compound, system, functional, remark, Ga-O bond length (min) [Å], max. Ga-O bond distance [Å]
pristine (010) facet of β-phase Ga2O3, "surface Ga atom (bonded to 5 O; 1.7 Å below the adsorbate-free surface's top heavy atom) beside reacted GaMe3 (split into C2H6Ga (on O) and CH3 (on Ga)), surface concentration Γ = 0.73 nm⁻²", r²SCAN+rVV10, "the surface is metastable, as it has a lower form; other products may be lower", 1.85, 2.14